* bare Cu(111) surface, reaction [C4H10N]* + Ru(EtCp)2 → EtCp* + [C4H10N]Ru(EtCp) (Ru(EtCp)2 = bis(ethylcyclopentadienyl)ruthenium) at a full inhibitor layer of butylamine (bound by BuNH2 → C4H10N* + ½ H2; 6.1 per nm²), less one molecule per cell,, surface cell area 1.48 nm², p = 10 Pa: transition-state theory on rev-vdW-DF2//r2SCAN+rVV10 (remark: not checked against measurements; a higher saddle may lie on the way; an inhibitor lifts off the surface, over an unknown barrier; from a constrained structure, not a true saddle; includes a rearrangement of the surface; the reference layer relaxed to a lower form; the top may be a constrained point on the way into the layer; with estimated vibrations) decadic logarithm of the rate coefficient in s⁻¹ for reaction out of the adsorbed state at 250 °C -11.8
* amorphous SiO2 with 4.1×10¹⁴ OH/cm², reaction O-H* + MoOCl4 → O-MoOCl3* + HCl at a full inhibitor layer of butylphosphonic acid (bound by BuPO3H2 + OH* → PC4H10O3* + H2O; 3.4 per nm²), surface cell area 1.45 nm², p = 10 Pa: transition-state theory on rev-vdW-DF2//r2SCAN+rVV10 (remark: not checked against measurements; from a constrained structure, not a true saddle; one patch of a glass that a learned potential made; the slab has a lower form; the true top may be higher; with estimated vibrations) decadic logarithm of the rate coefficient in s⁻¹ for reaction out of the adsorbed state at 400 °C -9.3
* amorphous HfO2 with 6.7 OH per nm², reaction [C4H10N]* + HfCl4 → Cl* + [C4H10N]HfCl3 at a full inhibitor layer of butylamine (bound by BuNH2 + OH* → C4H10N* + H2O; 4.2 per nm²), less one molecule per cell,, 1.19 nm² cell, gas at 10 Pa: transition-state theory on HSE06-D3(BJ)//r2SCAN+rVV10 (remark: not checked against measurements; from a constrained structure, not a true saddle; one patch of a glass that a learned potential made; the constraint may raise the top; the products lie above the transition state; with estimated vibrations) decadic logarithm of the rate coefficient in s⁻¹ for reaction out of the adsorbed state at 250 °C 1.4
* hydroxylated m-ZrO2(-111) with 4.5 bridging OH/nm², reaction Hf(MeCp)2Me(OMe) → Hf(MeCp)2(OMe)* + Me* (Hf(MeCp)2Me(OMe) = methoxo(methyl)bis(methylcyclopentadienyl)hafnium), surface cell area 1.33 nm², p = 10 Pa: transition-state theory on HSE06-D3(BJ)//r2SCAN+rVV10 (remark: r2SCAN+rVV10 missed its lab check on sticking probabilities; includes a rearrangement of the surface; with estimated vibrations) decadic logarithm of the rate coefficient in s⁻¹ for reaction out of the adsorbed state at 250 °C 3.5
* bare Ru(0001) surface, reaction HfCp(NMe2)3 → Hf(C5H5)(NMe2)2* + NMe2* (HfCp(NMe2)3 = (cyclopentadienyl)tris(dimethylamido)hafnium) at a full inhibitor layer of 1,2,4-triazole (bound by triazole → C2H3N3*; 3.8 per nm²), less one molecule per cell,, surface cell area 1.57 nm², p = 10 Pa: transition-state theory on rev-vdW-DF2//r2SCAN+rVV10 (remark: not checked against measurements; an unconfirmed saddle; with estimated vibrations) decadic logarithm of the rate coefficient in s⁻¹ for reaction out of the adsorbed state at 250 °C -0.9
* Si0.5Ge0.5(100)(2×1) at 1 ML H coverage (one H on each dimer atom), reaction Ge-H* + SiH3Me → Ge-SiH2Me* + H2 (SiH3Me = methylsilane), surface cell area 1.22 nm², p = 10 Pa: transition-state theory on rev-vdW-DF2//r2SCAN+rVV10 (remark: this method missed its lab check on sticking probabilities; one random arrangement of the alloy) decadic logarithm of the rate coefficient in s⁻¹ for reaction out of the adsorbed state at 250 °C -4.2
* amorphous Si3N4 with 4.3 NH2 and 4.3 NH per nm², carrying the product of N-H* + Ru(EtCp)2 → N-Ru(EtCp)* + EtCpH, reaction Ru(EtCp)* + H2 → RuH* + EtCpH, surface cell area 1.16 nm², p = 10 Pa: transition-state theory on rev-vdW-DF2//r2SCAN+rVV10 (remark: not checked against measurements; its edge-sharing tetrahedra may be unusually reactive; one patch of a glass that a learned potential made; the precursor's own reaction is doubtful; the slab has a lower form; with estimated vibrations) decadic logarithm of the rate coefficient in s⁻¹ for reaction out of the adsorbed state at 250 °C 2.4
* bare W(110) surface, reaction [C4H11O3P]* + Ru(tmm)(CO)3 → [C4H11O3P]Ru(tmm)(CO)2* + CO (Ru(tmm)(CO)3 = tricarbonyl(trimethylenemethane)ruthenium) at a full inhibitor layer of butylphosphonic acid (bound by BuPO3H2 → PC4H10O3* + ½ H2; 5.4 per nm²), surface cell area 1.48 nm², p = 10 Pa: transition-state theory on rev-vdW-DF2//r2SCAN+rVV10 (remark: not checked against measurements; from a constrained structure, not a true saddle; with estimated vibrations) decadic logarithm of the rate coefficient in s⁻¹ for reaction out of the adsorbed state at 250 °C -52.7
* Cu2O(100) with bridging OH at an areal density of 5.6/nm², standing in for copper's native oxide, reaction O-[C4H12NSi]* + Ru(EtCp)2 → O-Ru(EtCp)* + [C4H12NSi]EtCp (Ru(EtCp)2 = bis(ethylcyclopentadienyl)ruthenium) at a full inhibitor layer of bis(dimethylamino)dimethylsilane (bound by SiMe2(NMe2)2 + H* → SiC4H12N* + C2H7N; 1.4 per nm²), surface cell area 1.43 nm², p = 10 Pa: transition-state theory on rev-vdW-DF2//r2SCAN+rVV10 (remark: not checked against measurements; from a constrained structure, not a true saddle; with estimated vibrations) decadic logarithm of the rate coefficient in s⁻¹ for reaction out of the adsorbed state at 250 °C -28.5
* bare Mo(110) surface, reaction [C4H9O3P]H* + Ru(EtCp)2 → [C4H9O3P]Ru(EtCp)* + EtCpH (Ru(EtCp)2 = bis(ethylcyclopentadienyl)ruthenium) at a full inhibitor layer of butylphosphonic acid (bound by BuPO3H2 → PC4H10O3* + ½ H2; 5.9 per nm²), less one molecule per cell,, surface cell area 1.54 nm², p = 10 Pa: transition-state theory on optB88-vdW//r2SCAN+rVV10 (remark: not checked against measurements; from a constrained structure, not a true saddle; the reference layer relaxed to a lower form; with estimated vibrations) decadic logarithm of the rate coefficient in s⁻¹ for reaction out of the adsorbed state at 250 °C -49.9
* amorphous Al2O3 with 7.2×10¹⁴ OH/cm², reaction MoOCl4 → MoOCl3* + Cl*, surface cell area 1.11 nm², p = 10 Pa: transition-state theory on HSE06-D3(BJ)//r2SCAN+rVV10 (remark: r2SCAN+rVV10 missed its lab check on sticking probabilities; includes a surface proton's move; one patch of a glass that a learned potential made; the saddle may be that of another motion; the slab has a lower form; with estimated vibrations) decadic logarithm of the rate coefficient in s⁻¹ for reaction out of the adsorbed state at 250 °C 0.7
* amorphous TiO2 with 4.1 OH per nm², carrying the product of O-H* + Ru(tmm)(CO)3 → O-Ru(CO)3(tmm·H)*, reaction Ru(CO)3(tmm·H)* + H2 → RuH(CO)3* + tmm·H2, 1.46 nm² cell, gas at 10 Pa: transition-state theory on rev-vdW-DF2//r2SCAN+rVV10 (remark: not checked against measurements; one patch of a glass that a learned potential made; with estimated vibrations) decadic logarithm of the rate coefficient in s⁻¹ for reaction out of the adsorbed state at 250 °C 0.0
* OH- and H-passivated Si(100)-(2×1) with one of each on every dimer and the OH groups lined up on a single side of the row, reaction Si-H* + aniline → Si-NHPh* + H2, surface cell area 1.18 nm², p = 10 Pa: transition-state theory on HSE06-D3(BJ)//r2SCAN+rVV10 (remark: r2SCAN+rVV10 missed its lab check on sticking probabilities; with estimated vibrations) decadic logarithm of the rate coefficient in s⁻¹ for reaction out of the adsorbed state at 250 °C -4.3
* amorphous Ta2O5 with 4.7×10¹⁴ OH/cm², reaction MoCl5 → MoCl4* + Cl* at a full inhibitor layer of ethanol (bound by EtOH + OH* → C2H5O* + H2O; 4.7 per nm²), surface cell area 1.27 nm², p = 10 Pa: transition-state theory on HSE06-D3(BJ)//r2SCAN+rVV10 (remark: not checked against measurements; an unconfirmed saddle; one patch of a glass that a learned potential made; the slab has a lower form; with estimated vibrations) decadic logarithm of the rate coefficient in s⁻¹ for reaction out of the adsorbed state at 400 °C 10.0